DFT results

crystal; symmetry; system; functional; result
wollastonite (CaSiO3); P-1; neutral O vacancy, site 2i at 0.23 0.13 0.52, O-rich; r2SCAN; E_form 5.9 eV
FePTa(210) slab; Pnma; P-terminated, with Ta beneath; r2SCAN; vacuum work function 4.4 eV